Calculated properties

[HSE06@PBE] 4H-carborundum (10-10), 5.4 Å film, hydrogen-capped: calculated minimum direct energy gap = 4.210 eV [experiment: bulk SiC (cubic, F-43m): smallest direct gap = 6.0 eV (300 K)]
[PBE0@PBE] ordered GaP0.8As0.2 (010) in Cm, 5.9 Å film: calculated minimum direct energy gap = 2.198 eV [experiment: GaP0.8As0.2 (alloy, F-43m): smallest direct gap = 2.44 eV (polycrystal, 1e+17 carriers per cm³, 300 K, electroreflectance)]